Calculated properties

Calculations on Al7As5Sb2 (space group R3m, No. 160) with PET-OMAD-S+D3(BJ) (machine-learned potential) yield a C44 of 28.70 GPa, a Voigt-Reuss-Hill Poisson ratio ν_VRH of 0.290, a Vickers hardness HV from an empirical formula of 4.844 GPa, a longitudinal wave velocity of the polycrystalline aggregate of 5.193 km s⁻¹, a vt (polycrystal) of 2.826 km s⁻¹ and a θD from the mean sound velocity of 326.1 K.
Calculations on In3YGe4O14 (space group R-3m, No. 166) with MACE-MPA-0 (machine-learned potential) yield a K0 of 188 GPa.
With PET-OMat-S (machine-learned potential), we obtain for NbTaGe (space group P-62m, No. 189) a shear modulus (VRH average) of 70.20 GPa, a VRH Young's modulus of 187.1 GPa, a C11 of 278.8 GPa, a C12 of 154.0 GPa, a C13 of 139.2 GPa and a C33 of 259.6 GPa.
With HSEsol, we obtain for Sn2Al2BaO8 (space group P-3, No. 147) (remark: doubtful) a hole effective mass (harmonic mean over directions) of 7.169 m₀.
Calculations on Au4V (space group C2/m, No. 12) (biaxially strained by +3% in the (100) plane, cell otherwise fixed) with HSE06 yield a calculated energy gap of 0.0 eV.
Calculations on Co2AlSi2 (space group P-3m1) with r2SCAN yield an a of 3.893 Å, a cell parameter along the c axis of 4.583 Å, a theoretical density of 5.548 g/cc and an average nearest-neighbor distance of 2.271 Å.
With PBEsol, we obtain for AlIn4P4Sb (space group Imm2, No. 44) (1 GPa) a strong-absorption onset (α = 10 μm⁻¹) of 1.980 eV, a reflectance at 589 nm of 37.28 %, a refractive index at a wavelength of 589 nm of 4.047, a refractive index at a wavelength of 193 nm of 1.041 and an extinction coefficient k at 193 nm of 2.382.
Calculations on Cs2CAs2 (space group I4/mmm, No. 139) with r2SCAN yield a hole effective mass (harmonic mean over directions) of 1.008 m₀ and a median energy of optical transitions of 2.967 eV.
With r2SCAN, we obtain for ZnCd4STe4 (space group R3m, No. 160) a K0 of 44 GPa.
Calculations on Al2ScInN4 (space group P3m1, No. 156) with PBEsol yield a θD from the mean sound velocity of 541.0 K.
Calculations on AlInO3 (space group R3c, No. 161) (-1% isotropic strain within the (0001) plane) with PBEsol yield an average volume per atom of 10 Å³/atom.
Calculations on PdTe (space group Fm-3m) with r2SCAN yield an average DOS within approximately ±0.2 eV of the Fermi level of 0.573 states/eV per atom, a mean Fermi velocity ⟨vF⟩ of 10.06 10⁵ m/s, a shear modulus (VRH average) of 26.06 GPa, a VRH Young's modulus of 72.09 GPa, a total energy with respect to the P63/mmc structure of 63.52 meV per atom and a Voigt-Reuss-Hill Poisson ratio ν_VRH of 0.383.
Calculations on NiRhV2 (space group P4/mmm, No. 123) with LDA yield an average DOS within approximately ±0.2 eV of the Fermi level of 1.166 states/eV per atom and a mean Fermi velocity ⟨vF⟩ of 3.194 10⁵ m/s.
Calculations on Sn2TiZr2Se10 (space group P3m1, No. 156) (-2.4% uniaxial deformation along [1-100]) with HSE06+D3 yield a mean transverse strain ε_trans of 0.515 %.
With WC, we obtain for Ba4Al6O12S (space group I-43m) (remark: doubtful: it includes the strain energy of another functional's geometry) a formation energy of -3.0 eV per atom.
Calculations on V4Ti3Nb2 (space group P-3m1, No. 164) (biaxially strained by +2% in the (0001) plane, cell otherwise fixed) with HSE06 yield a calculated energy gap of 0.0 eV.
With MACE-MPA-0 (machine-learned potential), we obtain for Y4PSe2S (space group P2/m, No. 10) an average volume per atom of 23 Å³/atom.
With r2SCAN+D4+SOC, we obtain for C18H12As4 (space group P-1, No. 2) (remark: doubtful: the cells may differ in a second way, such as a distortion that only some of them made, so their differences needn't come from the stated change) a conduction-band effective mass of 0.72 m₀.
With PBEsol, we obtain for CoIr3 (space group Pm-3m) (+2.4% biaxial strain in the (001) plane) an average volume per atom of 14 Å³/atom.
Calculations on Ni3Cu3Ga2 (space group Pmmm) (-1.5% biaxial strain in the (010) plane) with r2SCAN yield a longest Cu bond length in the first coordination shell of 2.583 Å and a strain perpendicular to the (010) plane of 1.677 %.
With PET-OMat-S (machine-learned potential), we obtain for AgGdLa2 (space group I4/mmm, No. 139) (remark: without LO-TO splitting) a highest optical phonon frequency at Γ of 103 cm-1.
With PBEsol+DMFT, we obtain for AlCoCa2O6 (space group C2/m, No. 12) (constrained to the Ca2IrAlO6 lattice) a long-time d-shell moment in the paramagnet (maximum over sites) of 1.941 μB and a max. d-shell μ_inst of 2.317 μB.
With PBEsol, we obtain for NiCo6Ge (space group P-6m2) (-1.5% biaxial strain in the (0001) plane) an a of 4.885 Å, a cell parameter along the c axis of 4.053 Å, a theoretical density of 9.614 g/cc, an average nearest-neighbor distance of 2.428 Å, a shortest Co–X distance (X in the first shell) of 2.417 Å and a longest Co bond length in the first coordination shell of 2.477 Å.
With LDA, we obtain for a freestanding sheet of GeSb2Te4 (uniaxial Δa/a0 = +2%, with a the shortest lattice vector) a calculated Eg^dir of 0.450 eV.